{"formula": "ordered In₀.₅Ga₁.₅O₃", "sg": "P1̄", "xc": "r²SCAN+rVV10", "bulk modulus [GPa]": 168}
{"formula": "AlGaAg₂O₄", "sg": "P3̄m1", "xc": "r²SCAN", "density [g/cm³]": 6.80, "energy above competing phases [meV/atom]": 8, "cohesive energy [eV/atom]": 4.74}